Calculated properties

Compound	Case	Functional	Remark	Al-Si bond length of the newly formed bond in the product [angstrom]
Si0.5Ge0.5(100)(2×1)-H with all dimer atoms singly H-terminated	reaction Si-H* + AlCl3 → Si-AlCl2* + HCl (ligand exchange on a hydrogen-ended surface), slab model with a 1.22 nm² lateral cell	r2SCAN+rVV10	one random arrangement of the alloy	2.40